Calculated properties

a missing gallium atom with 2 added H near the interface of amorphous Al2O3 on amorphous InGa3Zn2O8 (2.2 Å into the amorphous InGa3Zn2O8 from interface 1) was studied in HSE (remark: one site in one model; includes a wider rearrangement of the stack; not checked against measurements), where its E_bind (>0 if bound) with respect to 2 separate H_i at 5.5 Å inside a-InGa3Zn2O8, E_F at the a-InGa3Zn2O8 mid-gap equals 0.25 eV.